Computed values

Mg2Cd2Se3Te in R3m by MACE-MPA-0+D3(BJ) (machine-learned potential) (remark: without LO-TO splitting) → highest optical phonon frequency at Γ 298 cm-1
Cs2PoI6 in Fm-3m, (111) slab, 20.3 Å slab by HSE06 hybrid DFT → surface energy 0.0 J/m²
HfSSe in C2/m, 2D form, 1-layer-thick film by HSE06+D3(BJ) → m_e* 0.34 mₑ
SiTe2, Sn substituting for Si in a sheet, 1 in 8 by TM → ionization potential 5.3 eV
ZnPbF6 in R-3, point defect Au_{Zn}, on 1 of 4 sublattice sites by rMS-RPBEl → net spin magnetisation per cell 1 Bohr magnetons, highest spin magnetic moment among all atomic sites 0.663 Bohr magnetons
Sc4IrCu2Al in R-3m by r²SCAN+SOC → computed band-gap energy 0.0 eV
ZrNb3V8 in P3m1 by MVS → average DOS within approximately ±0.4 eV of the Fermi level 1.240 states/eV per atom
Ag3Al in C2/m, (100) slab, 8.0 Å slab by r²SCAN+SOC (remark: doubtful: the cells may differ in a second way, such as a distortion that only some of them made, so their differences needn't come from the stated change) → average DOS within approximately ±0.2 eV of the Fermi level 0.337 states/eV per atom
In2Ga3As2Sb3 in Imm2, (010) slab, 8.6 Å slab by r²SCAN+D3(BJ)-ATM+SOC (remark: doubtful: it includes the strain energy of another functional's geometry) → surface energy 0.6 J/m²
Ca2Au3InAl4 in P-4m2, point defect Ge_{In}, on 1 of 4 sublattice sites by HSE06 hybrid DFT → substitution energy -0.1 eV
Ca2IrPt3Al4 in C222, point defect Si_{Al} (site 1 of 3), on 1 of 12 sublattice sites by MACE-MPA-0 (machine-learned potential) → substitution energy 0.3 eV
NiAuSn6 in C2/m by MACE-MPA-0 (machine-learned potential) → isotropic shear modulus μ (Hill approximation) 11.04 GPa, Hill Young's modulus E_H 31.03 GPa, Poisson's ratio from the Hill-averaged bulk and shear moduli 0.405, polycrystalline longitudinal elastic wave velocity v_l 3.038 km/s, S-wave velocity of the polycrystalline material 1.212 km/s, Debye temperature Θ_D from the average sound velocity 136.7 K
Zr4NS in I4_1md, (110) slab, 8.4 Å slab by DFT-LDA → work function Φ 3.4 eV
MgTi2Nb in P4/mmm, (110) slab, 9.3 Å slab by DFT (PBEsol) → computed band-gap energy 0.0 eV
Ta2MoOs in Fm-3m by OFR2 → average DOS within approximately ±0.4 eV of the Fermi level 0.304 states/eV per atom
Cu9Al2Ge in P4/mmm by vdW-DF2 → average DOS within approximately ±0.4 eV of the Fermi level 0.339 states/eV per atom